First-principles data

(Be, O)-codoped zb-AlN (Be on 4.17% of cation sites, O on 4.17% of anion sites), zero stress, one Al₄₆Be₂N₄₆O₂ special quasirandom structure (SQS) by r²SCAN+rVV10 → average effective coordination number of O 3.1, average bond length of O 1.862 Å
t-phase Hf₀.₅Zr₀.₅O₂ (space group P42/nmc) with 6.25 cation% Ti, lattice-matched to the polar phase's (111) plane under +3% biaxial strain, own minimum-energy orientation, cation disorder from a single Hf₁₅Zr₁₅Ti₂O₆₄ SQS by r²SCAN+rVV10 (remark: the tetragonal cell is distorted, and is tetragonal only on average) → average effective coordination number of O 3.1, average bond length of O 2.115 Å
Pca2₁ Hf₀.₅Zr₀.₅O₂ with 3.12% Ca on cation sites, compensated by vacancies on 1.56% of O sites, zero stress, one Zr₁₆Hf₁₅CaO₆₃ special quasirandom structure (SQS) by r²SCAN+rVV10 → average effective coordination number of O 3.4, average bond length of O 2.137 Å
cation-codoped polar orthorhombic HfO₂ containing La (6.25% of cation sites) and Ta (6.25% of cation sites), zero stress, one Hf₂₈La₂Ta₂O₆₄ special quasirandom structure (SQS) by r²SCAN+rVV10 → average effective coordination number of O 3.3, average bond length of O 2.131 Å
cation-codoped polar orthorhombic HfO₂ containing Ca (3.12% of cation sites) and Nb (6.25% of cation sites), zero stress, one Hf₂₉Nb₂CaO₆₄ special quasirandom structure (SQS) by r²SCAN+rVV10 → average effective coordination number of O 3.4, average bond length of O 2.125 Å
tetragonal (P42/nmc) HfO₂ co-doped with 3.12 at.% Lu and 3.12 at.% Nb (cation basis), zero stress, one Hf₃₀LuNbO₆₄ special quasirandom structure (SQS) by r²SCAN+rVV10 → average effective coordination number of O 3.3, average bond length of O 2.133 Å
Y:Hf₀.₅Zr₀.₅O₂ in the antipolar Pbca phase, 6.25 cation% Y, with compensating V_O on 1.56% of O sites, lattice-matched to the polar phase's (001) plane under -1% biaxial strain, own minimum-energy orientation, cation disorder from a single Hf₁₅Zr₁₅Y₂O₆₃ SQS by r²SCAN+rVV10 → average effective coordination number of O 3.4, average bond length of O 2.136 Å
polar orthorhombic (Pca21) Hf0.5Zr0.5O2 with Al on 3.12% of the cation sites and F on 1.56% of the anion sites, stress-free, one quasi-random Zr16Hf15AlO63F cell by r²SCAN+rVV10 → average effective coordination number of O 3.4, average bond length of O 2.127 Å, average effective coordination number of F 1.8, average bond length of F 2.068 Å
wurtzite GaN with Mg on 4.17% of the cation sites and O on 4.17% of the anion sites, stress-free, one quasi-random Ga46Mg2N46O2 cell by r²SCAN+rVV10 → average effective coordination number of O 4.0, average bond length of O 2.000 Å
antipolar orthorhombic (Pbca) Hf0.5Zr0.5O2 with Al on 6.25% of the cation sites and compensating vacancies on 1.56% of the O sites, clamped to the polar phase's (111) plane at -2% biaxial strain, in its own lowest orientation, one quasi-random Hf15Zr15Al2O63 cell by r²SCAN+rVV10 → average effective coordination number of O 3.4, average bond length of O 2.108 Å
Pca21-phase HfO₂ doped with 12.5% La and 6.25% Ce (cation-site basis) and containing 3.12% compensating O vacancies (O-site basis), zero stress, one Hf₂₆La₄Ce₂O₆₂ special quasirandom structure (SQS) by r²SCAN+rVV10 (remark: the polar phase is strongly distorted) → average effective coordination number of O 3.3, average bond length of O 2.155 Å
polar orthorhombic (Pca21) Hf0.5Zr0.5O2 with Al on 6.25% of the cation sites, compensating vacancies on 1.56% of the O sites and uncompensated vacancies on 1.56% of the O sites, stress-free, one quasi-random Hf15Zr15Al2O62 cell by r²SCAN+rVV10 → average effective coordination number of O 3.3, average bond length of O 2.113 Å
monoclinic (P21/c) HfO₂ with Al on 12.5% and Ti on 6.25% of cation sites and compensating vacancies on 3.12% of O sites, zero stress, one Hf₂₆Al₄Ti₂O₆₂ special quasirandom structure (SQS) by r²SCAN+rVV10 → average effective coordination number of O 3.2, average bond length of O 2.070 Å
monoclinic Hf₀.₅Zr₀.₅O₂, space group P21/c, doped with beryllium (3.12% of cation sites) and containing 1.56% compensating oxygen vacancies, lattice-matched to the polar phase's (001) plane under 0% biaxial strain, own minimum-energy orientation, cation disorder from a single Zr₁₆Hf₁₅BeO₆₃ SQS by r²SCAN+rVV10 → average effective coordination number of O 3.3, average bond length of O 2.102 Å
tetragonal P42/nmc Hf₀.₅Zr₀.₅O₂ with Gd substituting 6.25% of the cation sites and charge-compensating vacancies on 1.56% of the O sites, lattice-matched to the polar phase's (001) plane under +2% biaxial strain, own minimum-energy orientation, cation disorder from a single Hf₁₅Zr₁₅Gd₂O₆₃ SQS by r²SCAN+rVV10 (remark: the tetragonal cell is distorted, and is tetragonal only on average) → average effective coordination number of O 3.3, average bond length of O 2.132 Å
tetragonal P42/nmc Hf₀.₅Zr₀.₅O₂ with Ba substituting 9.38% of the cation sites and charge-compensating vacancies on 4.69% of the O sites, zero stress, one Zr₁₅Hf₁₄Ba₃O₆₁ special quasirandom structure (SQS) by r²SCAN+rVV10 (remark: the tetragonal cell is distorted, and is tetragonal only on average) → average effective coordination number of O 3.3, average bond length of O 2.151 Å